DFT results

According to r2SCAN, CaCoCuSi2 (I-4m2) (remark: doubtful: a missing or small moment may come from starting with too little spin, or none) has a volume of 15.4 Å³/atom.